DFT results

| Crystal | Space group | Functional | Result |
|---|---|---|---|
| TiPd9Sb2 | P4/mmm | r2SCAN | interband imaginary permittivity ε″ at 0.5 eV 51; interband imaginary permittivity ε″ at 0.75 eV 51; interband imaginary permittivity ε″ at 1 eV 45; interband imaginary permittivity ε″ at 1.25 eV 35; interband imaginary permittivity ε″ at 1.5 eV 36; interband imaginary permittivity ε″ at 2 eV 34 |
| Ge2La2Rh | C2/m, #12 | r2SCAN | interband imaginary permittivity ε″ at 0.5 eV 42; interband imaginary permittivity ε″ at 0.75 eV 35; interband imaginary permittivity ε″ at 1 eV 25; interband imaginary permittivity ε″ at 1.25 eV 18; interband imaginary permittivity ε″ at 1.5 eV 19; interband imaginary permittivity ε″ at 2 eV 16 |
| Nb2Si6Ta | C222, #21 | r2SCAN | interband imaginary permittivity ε″ at 0.5 eV 39; interband imaginary permittivity ε″ at 0.75 eV 12; interband imaginary permittivity ε″ at 1 eV 10; interband imaginary permittivity ε″ at 1.25 eV 13; interband imaginary permittivity ε″ at 1.5 eV 17; interband imaginary permittivity ε″ at 2 eV 16 |
| Zr3Au2 | P4/mmm | r2SCAN | interband imaginary permittivity ε″ at 3 eV 9.9; interband imaginary permittivity ε″ at 5 eV 8.6 |
| TaMoFe4 | F-43m | r2SCAN | interband imaginary permittivity ε″ at 0.5 eV 81; interband imaginary permittivity ε″ at 0.75 eV 82; interband imaginary permittivity ε″ at 1 eV 61; interband imaginary permittivity ε″ at 1.25 eV 42; interband imaginary permittivity ε″ at 1.5 eV 32; interband imaginary permittivity ε″ at 2 eV 32 |
| Ir2Rh3W | Pmmn, #59 | r2SCAN | interband imaginary permittivity ε″ at 0.5 eV 183; interband imaginary permittivity ε″ at 0.75 eV 109; interband imaginary permittivity ε″ at 1 eV 72; interband imaginary permittivity ε″ at 1.25 eV 56; interband imaginary permittivity ε″ at 1.5 eV 47; interband imaginary permittivity ε″ at 2 eV 40 |
| Ag4LaMgZn2 | R-3m, #166 | r2SCAN | interband imaginary permittivity ε″ at 0.5 eV 111; interband imaginary permittivity ε″ at 0.75 eV 69; interband imaginary permittivity ε″ at 1 eV 43; interband imaginary permittivity ε″ at 1.25 eV 26; interband imaginary permittivity ε″ at 1.5 eV 17; interband imaginary permittivity ε″ at 2 eV 11 |
| P5Sr | Pnma, #62 | r2SCAN | interband imaginary permittivity ε″ at 3 eV 8.9; interband imaginary permittivity ε″ at 5 eV 12 |
| Sr2MgPt2Sn3 | Cm | r2SCAN | interband imaginary permittivity ε″ at 3 eV 12; interband imaginary permittivity ε″ at 5 eV 5.8 |
| Mg2Y | Pnma, #62 | r2SCAN | interband imaginary permittivity ε″ at 0.5 eV 61; interband imaginary permittivity ε″ at 0.75 eV 41; interband imaginary permittivity ε″ at 1 eV 37; interband imaginary permittivity ε″ at 1.25 eV 27; interband imaginary permittivity ε″ at 1.5 eV 20; interband imaginary permittivity ε″ at 2 eV 17 |
| BiIn4S8Sn | R3m, #160 | r2SCAN+rVV10 | interband imaginary permittivity ε″ at 0.5 eV 0.02; interband imaginary permittivity ε″ at 0.75 eV 1.1; interband imaginary permittivity ε″ at 1 eV 2.8; interband imaginary permittivity ε″ at 1.25 eV 0.47; interband imaginary permittivity ε″ at 1.5 eV 0.72; interband imaginary permittivity ε″ at 2 eV 4.2 |
| Ga3Mg3PdPt2 | P-62m, #189 | r2SCAN | interband imaginary permittivity ε″ at 0.5 eV 74; interband imaginary permittivity ε″ at 0.75 eV 46; interband imaginary permittivity ε″ at 1 eV 46; interband imaginary permittivity ε″ at 1.25 eV 43; interband imaginary permittivity ε″ at 1.5 eV 32; interband imaginary permittivity ε″ at 2 eV 19 |
| Al4ScZr | F-43m, #216 | r2SCAN | interband imaginary permittivity ε″ at 3 eV 15; interband imaginary permittivity ε″ at 5 eV 9.4 |
| Ag9Sn2Sr | R-3m, #166 | r2SCAN | interband imaginary permittivity ε″ at 0.5 eV 98; interband imaginary permittivity ε″ at 0.75 eV 67; interband imaginary permittivity ε″ at 1 eV 57; interband imaginary permittivity ε″ at 1.25 eV 48; interband imaginary permittivity ε″ at 1.5 eV 31; interband imaginary permittivity ε″ at 2 eV 13 |
| AlSiW | Fdd2, #43 | r2SCAN | interband imaginary permittivity ε″ at 0.5 eV 7.4; interband imaginary permittivity ε″ at 0.75 eV 5.4; interband imaginary permittivity ε″ at 1 eV 4.5; interband imaginary permittivity ε″ at 1.25 eV 4.9; interband imaginary permittivity ε″ at 1.5 eV 7.8; interband imaginary permittivity ε″ at 2 eV 20 |
| Ca2AgAu3 | Cm | r2SCAN | interband imaginary permittivity ε″ at 0.5 eV 64; interband imaginary permittivity ε″ at 0.75 eV 32; interband imaginary permittivity ε″ at 1 eV 14; interband imaginary permittivity ε″ at 1.25 eV 12; interband imaginary permittivity ε″ at 1.5 eV 12; interband imaginary permittivity ε″ at 2 eV 14 |
| AgAuBa2 | Pmc21, #26 | r2SCAN | interband imaginary permittivity ε″ at 0.5 eV 49; interband imaginary permittivity ε″ at 0.75 eV 37; interband imaginary permittivity ε″ at 1 eV 32; interband imaginary permittivity ε″ at 1.25 eV 22; interband imaginary permittivity ε″ at 1.5 eV 13; interband imaginary permittivity ε″ at 2 eV 9.4 |
| AgZn6Ga12 | R-3 | r2SCAN | interband imaginary permittivity ε″ at 3 eV 12; interband imaginary permittivity ε″ at 5 eV 2.8 |
| Au2MgPd3 | Cmmm, #65 | r2SCAN | interband imaginary permittivity ε″ at 0.5 eV 56; interband imaginary permittivity ε″ at 0.75 eV 24; interband imaginary permittivity ε″ at 1 eV 21; interband imaginary permittivity ε″ at 1.25 eV 19; interband imaginary permittivity ε″ at 1.5 eV 20; interband imaginary permittivity ε″ at 2 eV 16 |
| Al2NiRu | P4/mmm, #123 | r2SCAN | interband imaginary permittivity ε″ at 0.5 eV 12; interband imaginary permittivity ε″ at 0.75 eV 17; interband imaginary permittivity ε″ at 1 eV 19; interband imaginary permittivity ε″ at 1.25 eV 19; interband imaginary permittivity ε″ at 1.5 eV 22; interband imaginary permittivity ε″ at 2 eV 22 |
| Zr3Ni2Si4 | C2/m | r2SCAN | interband imaginary permittivity ε″ at 3 eV 14; interband imaginary permittivity ε″ at 5 eV 12 |
| Ge2IrPt | P21/m, #11 | r2SCAN | interband imaginary permittivity ε″ at 0.5 eV 5.8; interband imaginary permittivity ε″ at 0.75 eV 8.1; interband imaginary permittivity ε″ at 1 eV 17; interband imaginary permittivity ε″ at 1.25 eV 17; interband imaginary permittivity ε″ at 1.5 eV 19; interband imaginary permittivity ε″ at 2 eV 17 |
| Th2CH2 | P-3m1, #164 | r2SCAN | interband imaginary permittivity ε″ at 3 eV 5.2; interband imaginary permittivity ε″ at 5 eV 4.1 |
| CuPdY2 | P21/m, #11 | r2SCAN | interband imaginary permittivity ε″ at 3 eV 7.2; interband imaginary permittivity ε″ at 5 eV 5.9 |
| LaSn2Zn | P4/nmm, #129 | r2SCAN | interband imaginary permittivity ε″ at 0.5 eV 49; interband imaginary permittivity ε″ at 0.75 eV 28; interband imaginary permittivity ε″ at 1 eV 22; interband imaginary permittivity ε″ at 1.25 eV 17; interband imaginary permittivity ε″ at 1.5 eV 18; interband imaginary permittivity ε″ at 2 eV 21 |
| Ge2RhSiSr | I4mm, #107 | r2SCAN | interband imaginary permittivity ε″ at 0.5 eV 49; interband imaginary permittivity ε″ at 0.75 eV 57; interband imaginary permittivity ε″ at 1 eV 44; interband imaginary permittivity ε″ at 1.25 eV 49; interband imaginary permittivity ε″ at 1.5 eV 28; interband imaginary permittivity ε″ at 2 eV 12 |
| Ag2Ba3In4 | C2/m, #12 | r2SCAN | interband imaginary permittivity ε″ at 0.5 eV 38; interband imaginary permittivity ε″ at 0.75 eV 23; interband imaginary permittivity ε″ at 1 eV 22; interband imaginary permittivity ε″ at 1.25 eV 28; interband imaginary permittivity ε″ at 1.5 eV 27; interband imaginary permittivity ε″ at 2 eV 17 |
| YSc2Mg | P4mm | r2SCAN | interband imaginary permittivity ε″ at 0.5 eV 57; interband imaginary permittivity ε″ at 0.75 eV 43; interband imaginary permittivity ε″ at 1 eV 33; interband imaginary permittivity ε″ at 1.25 eV 28; interband imaginary permittivity ε″ at 1.5 eV 20; interband imaginary permittivity ε″ at 2 eV 17 |
| AgMnZn | P4/nmm, #129 | r2SCAN | interband imaginary permittivity ε″ at 0.5 eV 105; interband imaginary permittivity ε″ at 0.75 eV 75; interband imaginary permittivity ε″ at 1 eV 38; interband imaginary permittivity ε″ at 1.25 eV 24; interband imaginary permittivity ε″ at 1.5 eV 15; interband imaginary permittivity ε″ at 2 eV 12 |
| AsIn2Rh5 | Pbam, #55 | r2SCAN | interband imaginary permittivity ε″ at 0.5 eV 54; interband imaginary permittivity ε″ at 0.75 eV 51; interband imaginary permittivity ε″ at 1 eV 45; interband imaginary permittivity ε″ at 1.25 eV 41; interband imaginary permittivity ε″ at 1.5 eV 35; interband imaginary permittivity ε″ at 2 eV 25 |
| A15 V3As | Pm-3n | r2SCAN | interband imaginary permittivity ε″ at 0.5 eV 90; interband imaginary permittivity ε″ at 0.75 eV 50; interband imaginary permittivity ε″ at 1 eV 39; interband imaginary permittivity ε″ at 1.25 eV 45; interband imaginary permittivity ε″ at 1.5 eV 41; interband imaginary permittivity ε″ at 2 eV 39 |
| Ga2NiRhY | I-4m2, #119 | r2SCAN | interband imaginary permittivity ε″ at 3 eV 7.7; interband imaginary permittivity ε″ at 5 eV 7.8 |